A (11-20) slab of MgCdZnO3 in P3m1 (8.3 Å slab) was studied in MACE-MPA-0 (machine-learned potential), where its surface energy σ equals 0.9 J/m². A (11-20) slab of NiAl3 (nickel trialuminide) in R-3m (7.0 Å slab) was studied in EAM (force field), where its surface energy σ equals 1.3 J/m². A (11-20) slab of MgZnO2 in P3m1 (6.5 Å slab) was studied in optB86b-vdW (remark: doubtful: it includes the strain energy of another functional's geometry), where its surface energy σ equals 1.4 J/m². Within PBEsol, a (100) slab of In2PBr in Pmn2_1 (6.2 Å slab) is found to have a surface energy σ of 0.4 J/m². Within PBE, the (11-20) surface of wurtzite InN in P63mc (7.1 Å film) is found to have a surface energy σ of 1.2 J/m². A (11-20) slab of NiAs-type ferrous telluride (8.0 Å slab) was studied in MACE-MPA-0 (machine-learned potential), where its surface energy σ equals 0.6 J/m². A (100) slab of beta-gallium sesquioxide in C2/m (18.2 Å slab) was studied in PBE, where its surface energy σ equals 0.5 J/m². Within MACE-MPA-0 (machine-learned potential), a (10-10) slab of MoAl5 in P6_322 (12.7 Å slab) is found to have a surface energy σ of 1.9 J/m². A (100) slab of BaNi2PAs in I4mm (7.9 Å slab) was studied in PET-OMat-S (machine-learned potential), where its surface energy σ equals 0.6 J/m². A (110) slab of FeCu3 in P4/mmm (7.2 Å slab) was studied in PBE, where its surface energy σ equals 1.7 J/m². Within revPBE, a (100) slab of AuCuSn8 in C222 (13.3 Å slab) (remark: doubtful: it includes the strain energy of another functional's geometry) is found to have a surface energy σ of 0.5 J/m². A (001) slab of BiPO4 (bismuth orthophosphate) in Cmcm (10.8 Å slab) was studied in MS2 (remark: doubtful: it includes the strain energy of another functional's geometry), where its surface energy σ equals 0.4 J/m². Within PBE, a (100) slab of MgCd4Te5 in Imm2 (9.3 Å slab) is found to have a surface energy σ of 0.2 J/m². A (010) slab of In2AlPAs2 in Imm2 (18.7 Å slab) was studied in BLYP (remark: doubtful: it includes the strain energy of another functional's geometry), where its surface energy σ equals 0.4 J/m². Within PET-MAD-S 1.6 (machine-learned potential), a (001) slab of delta-hafnium(III) nitride (6.8 Å slab) is found to have a surface energy σ of 1.5 J/m². Within PBE, the (11-20) surface of InBP2 in R3m (7.4 Å film) is found to have a surface energy σ of 0.1 J/m². A (110) slab of rock-salt zirconium(III) nitride in Fm-3m (19.3 Å slab) was studied in r2SCAN, where its surface energy σ equals 2.8 J/m². The (11-20) surface of In4GaSb5 in R3m (9.3 Å film) was studied in PBE+D3(BJ) (remark: doubtful: it includes the strain energy of another functional's geometry), where its surface energy σ equals 0.5 J/m². Within PBE, a (100) slab of La4N3H3 in P2/m (6.0 Å slab) (remark: doubtful: it includes the strain energy of another functional's geometry) is found to have a surface energy σ of 0.7 J/m². Within RPBE, a (11-20) slab of Zn2SSe in R3m (7.8 Å slab) is found to have a surface energy σ of 0.3 J/m². Within LDA, a (100) slab of YAlGe in Cmcm (6.1 Å slab) (remark: doubtful: it includes the strain energy of another functional's geometry) is found to have a surface energy σ of 1.4 J/m². Within PET-OMat-S (machine-learned potential), a (100) slab of CaPd2Ge2 in I4/mmm (4.4 Å slab) is found to have a surface energy σ of 0.8 J/m². Within rev-vdW-DF2, a (001) slab of karrooite (magnesium dititanate) (10.1 Å slab) (remark: doubtful: it includes the strain energy of another functional's geometry) is found to have a surface energy σ of 1.3 J/m². A (11-20) slab of hexagonal tungsten mononitride in P-6m2 (4.3 Å slab) was studied in PBEsol, where its surface energy σ equals 2.3 J/m². A (100) slab of rutile-type chromium(IV) oxide (11.0 Å slab) was studied in MACE-MPA-0 (machine-learned potential), where its surface energy σ equals 0.9 J/m². A (10-10) slab of Cu2GaAlO4 in P-3m1 (10.1 Å slab) was studied in r2SCAN (remark: doubtful: it includes the strain energy of another functional's geometry), where its surface energy σ equals 1.0 J/m². Within PET-OMat-S (machine-learned potential), a (110) slab of CoPtAl2 in P4/mmm (8.5 Å slab) is found to have a surface energy σ of 1.3 J/m². The (010) surface of PtNiSi2 in Pmc21 (17.6 Å film) was studied in PET-OMat-S (machine-learned potential), where its surface energy σ equals 1.8 J/m². Within PBE+D3(BJ), a (110) slab of GeO2 (germanium(IV) oxide) in C222_1 (13.2 Å slab) (remark: doubtful: it includes the strain energy of another functional's geometry) is found to have a surface energy σ of 1.3 J/m². Within PBE, a (11-20) slab of PbSi9 in R3m (7.9 Å slab) is found to have a surface energy σ of 1.1 J/m². Within SevenNet-l3i5 (machine-learned potential), the (110) surface of HfTaSi in Fmmm (6.7 Å film) is found to have a surface energy σ of 2.2 J/m². A (010) slab of WMo2 in C2/m (4.4 Å slab) was studied in PBEsol, where its surface energy σ equals 3.2 J/m².